[r2SCAN+SOC] Ga2AlNSb2 (Imm2): density of states within about 0.2 eV of the Fermi level = 0.100 states/eV per atom